DFT results

Calculations on Hf₄PtPd in No. 123 with PET-OMat-S (machine-learned potential) yield an elastic constant C44 of 63.40 GPa and a VRH Poisson's ratio of 0.347.
Calculations on Ba3Sr3Sn2O2 in R-3m with MACE-MPA-0 (machine-learned potential) yield an elastic constant C44 of 29.75 GPa, a VRH Poisson's ratio of 0.221, a longitudinal wave velocity of the polycrystalline aggregate of 4.086 km/s, a polycrystalline transverse sound velocity of 2.446 km/s and a Debye temperature from elastic constants of 258.3 K.